First-principles data

compound	space group	case	theory	result
HgCdBeSe₃	P3m1	(0001) in-plane biaxial strain of -0.5%	MVS	conduction-band effective mass 0.16 m0
SnIn2Se2Te2	I-4m2	-	DFT-PBEsol	formation enthalpy -0.25 eV/atom